Within DFT-r2SCAN, the V_Si–O complex in titanium disilicide (Cmcm) (minimum-energy V_Si site, local environment of O: 1 Si, 2 Ti) is found to have an energy quantum of the softest of the three localised oxygen vibrations with the host held fixed of 36 meV, a second-lowest of the three local vibrational mode energies of O (host atoms fixed) of 44 meV and a highest vibrational mode energy ħω of O (host atoms fixed) of 67 meV.
Within DD-r2SCAN, O on Ge's site in diamond-cubic Ge (Fd-3m) (net spin 0 μB at charge 0 and 1 μB at charge -1) (remark: it has rearranged away from the named sites; such values missed their lab check) is found to have an Eem for electron capture at q = 0 (vertical, if radiative) of 0.37 eV, a vertical optical ionization energy, electron to the conduction band, initial charge state -1 of 0.54 eV, an Eem^vert (h⁺ capture, initial q = -1) of 0.16 eV and an optical ionization energy (vertical) for hole detrapping from charge 0 of 0.34 eV.
Within RPBE ΔSCF on r2SCAN+rVV10 geometries, a C atom (bonded to 3 H and C; C-C 1.51 Å) of intact adsorbed acetylacetone (enol) on uncovered (111) face of rhodium (coverage 1.01 × 10¹⁴ cm⁻²) (remark: its lab check passed, but had no case like this) is found to have a binding energy of the C 1s photoemission line (zero at the Fermi level, calibrated using one measured line) of 284.30 eV.
The phosphorus–vacancy complex (P_Ge–V_Si) in zincblende Si₀.₅Ge₀.₅ (ordered alloy, lowest-energy configuration for each charge state) was studied in DFT-HSE06 (remark: it may have changed its form; a charge isn't stable at this strain; not checked against measurements), where its charge transition level ε(+1/0) relative to the VBM at +2% biaxial strain in the (001) plane, most favorable defect orientation equals -0.010 eV.
Al(CH₃)₃(ads) + TiI₄(ads) → Al(CH₃)₃I(ads) + TiI₃(ads) on Al-terminated γ-TiAl(110) was studied in harmonic transition-state theory on RPBE//rev-vdW-DF2 (remark: may include the slab's own magnetism; the saddle is only one stage's, and another may be higher; DFT didn't follow the whole path), where its lg(k_rev/s⁻¹) at 300 °C, site-normalised, unit coverages equals 4.0.
the antipolar Pbca phase of Hf₀.₅Zr₀.₅O₂ with Sr substituted on 3.12% of the cation sites and 1.56% of the O sites vacant for charge compensation (zero stress, one Zr₁₆Hf₁₅SrO₆₃ special quasirandom structure (SQS)) was studied in HSE06 on r2SCAN+rVV10 geometries (remark: not checked against measurements), where its energy of the highest filled state with respect to the polar Pca2_1 phase's, with the anions as the alignment reference equals -0.11 eV and its lowest unoccupied level relative to that of the polar Pca21 phase, aligned at the anions equals 0.33 eV.
the reaction CCHCHC* → CHCHC* + C* on Ir(111) was studied in RPBE//rev-vdW-DF2 (remark: not checked against measurements), where its energy of reaction with all species adsorbed separately equals 0.57 eV.
An In atom (bonded to 6 O; 3.40 Å from the defect) at interstitial H (charge -1; as H on metal; nearest metals In at 1.8 Å, In at 2.3 Å, In at 2.4 Å, Zn at 2.7 Å and In at 3.4 Å) in amorphous In-Ga-Zn oxide (In:Ga:Zn = 5:1:3) was studied in DFT-r2SCAN (remark: not checked against measurements; a learned potential made the glass; usually not the lowest form at this charge; includes a lasting rearrangement of the glass; without the cell's charged background, about 0.2 eV higher per unit of positive charge; with the core hole its sign may differ), where its In 1s BE shift (initial state only) vs. mean In BE of the defect-free film equals -0.21 eV and its change in the atom's initial-state In 1s binding energy on introducing the defect equals 0.07 eV.